Computed values

At the DFT (PBEsol) level, tetragonal GaNi2Si (P4/mmm) shows a density of states within about 0.4 eV of the Fermi energy of 0.268 states/eV per atom. At the DD-r2SCANH level, monoclinic Cd5S5TeZn (Cm) shows a calculated widest DOS gap near the Fermi level E_F of 1.937 eV and a calculated electronic gap between occupied and empty levels of 1.937 eV. At the r2SCAN+D3(BJ)-ATM level, a (010) slab of monoclinic scandium sesquiselenide (P21/m) (slab thickness = 7.6 Å) shows an electron affinity (EA) of 4.31 eV. According to r2SCAN+rVV10, tetragonal Ni2VZn (P4/mmm) has a mean atomic volume of 11.5 Å³/atom.